Calculated properties

Q: What does DFT (PBEsol) give for La₇Tl in Fm-3m?
A: The energy of formation is -0.12 eV/atom.

Task: estimate the GAM result for Sn₄PbGeSi₂ in I-4.
Answer: energy of formation 0.20 eV/atom

Q: What does r²SCAN+D3(BJ)-ATM give for Be₂CdZnO₄ in P3m1?
A: The energy of formation is -1.95 eV/atom.

Q: What does DFT-LDA give for Ba₂Te₂Se₃S in Fmm2 (remark: doubtful: it includes the strain energy of another functional's geometry)?
A: The energy of formation is -1.07 eV/atom.

Task: estimate the OFR2 result for Pb2CdSnSe4 in R3m.
Answer: energy of formation -0.56 eV/atom

Task: estimate the r2SCAN meta-GGA result for ordered MgSe₀.₈Te₀.₂ in R3m.
Answer: energy of formation -1.37 eV/atom

Task: estimate the optB88-vdW result for CaLaRhNi in Amm2 (remark: doubtful: it includes the strain energy of another functional's geometry).
Answer: energy of formation -0.51 eV/atom

Task: estimate the r2SCAN meta-GGA result for K3ZnF6 in P-1.
Answer: energy of formation -2.60 eV/atom

Task: estimate the HSE06 hybrid DFT result for ordered Rb₀.₅K₀.₅Br in R-3m.
Answer: energy of formation -1.93 eV/atom

Q: What does DFT (PBEsol) give for ordered Mg₀.₂₅Cd₁.₇₅C in P-43m?
A: The energy of formation is 0.99 eV/atom.

Q: What does SCAN+rVV10 give for ScAl2N3 in Imm2?
A: The energy of formation is -1.71 eV/atom.

Q: What does HSE06 hybrid DFT give for Ge₂SnTe₂S₂ in Cm?
A: The energy of formation is -0.11 eV/atom.

Task: estimate the rSCAN result for Sc₂Ge₂Te₇ in C2/m (remark: doubtful: it includes the strain energy of another functional's geometry).
Answer: energy of formation -0.45 eV/atom

Task: estimate the PBEsol+D3(BJ) result for Pb3Ge2Si in P3m1.
Answer: energy of formation 0.42 eV/atom

Q: What does r2SCAN meta-GGA give for CdZr₂N in R3m?
A: The energy of formation is -1.06 eV/atom.

Task: estimate the AM05 result for Sc₂PdCu in P4/mmm.
Answer: energy of formation -0.55 eV/atom

Task: estimate the r²SCAN+D3(BJ) result for In2S2BrI in Cm.
Answer: energy of formation -0.90 eV/atom

Task: estimate the r2SCAN meta-GGA result for NaGeH₃ in P2₁/m.
Answer: energy of formation -0.09 eV/atom

Q: What does r2SCAN meta-GGA give for NiAgIn in Imma?
A: The energy of formation is 0.01 eV/atom.

Q: What does r²SCAN+D3(BJ) give for Sc₂InGaO₆ in P-3m1?
A: The energy of formation is -2.75 eV/atom.

Task: estimate the MACE-MPA-0 (machine-learned potential) result for BeOsGe in I4mm.
Answer: energy of formation -0.20 eV/atom

Q: What does WC give for CaAuHg₃ in I4mm?
A: The energy of formation is -0.41 eV/atom.

Q: What does DFT-LDA give for Sr₂IrPtIn₄ in Amm2 (remark: doubtful: it includes the strain energy of another functional's geometry)?
A: The energy of formation is -0.59 eV/atom.

Q: What does PET-OMAD-S (machine-learned potential) give for WMoRu₄Ir₂ in Amm2?
A: The energy of formation is -0.22 eV/atom.

Q: What does MACE-MPA-0 (machine-learned potential) give for NbIr₂ in Cmcm?
A: The energy of formation is -0.46 eV/atom.

Q: What does vdW-DF-C09 give for spinel CdGa₂O₄ in Fd-3m?
A: The energy of formation is -1.86 eV/atom.
Experiment gives it a formation enthalpy of -324.1 kcal/mol, or -2.008 eV/atom (298 K).

Task: estimate the optB88-vdW result for Cs₂Na₂CdP₂ in R-3m.
Answer: energy of formation -0.44 eV/atom

Task: estimate the DFT (PBEsol) result for AgZnVS₃O in P1.
Answer: energy of formation -0.82 eV/atom

Task: estimate the optPBE-vdW result for GePb₅C₂ in R3m.
Answer: energy of formation 0.77 eV/atom

Q: What does HSE06 hybrid DFT give for Al₂BiPTe₄ in P2/m (remark: doubtful: it includes the strain energy of another functional's geometry)?
A: The energy of formation is 0.03 eV/atom.

Task: estimate the DFT (PBEsol) result for Ca₂Cu₂AsSb in P-6m2.
Answer: energy of formation -0.73 eV/atom

Task: estimate the HSE06 hybrid DFT result for CuPdNi₂Ge₂ in P4mm.
Answer: energy of formation -0.30 eV/atom